DFT results

Formula & System & Method & Remark & E$_{LUMO}$ of the reacted slab (E$_{vac}$ = 0, any gas product removed) [eV] \\
\hline
Si(110), with one H on each top Si atom & etch step (*Si)(*SiH)SiF2 + HF(g) + H2O(g) → (*Si)SiF3 + *SiH2 + H2O(g) (HF breaking the Si-Si chain bond, with H2O as the proton's relay; once the site has reacted with 1 HF), 1.25 nm² cell & r²SCAN+rVV10 & its k-points omit Γ, so the gap may be too wide & -3.65 \\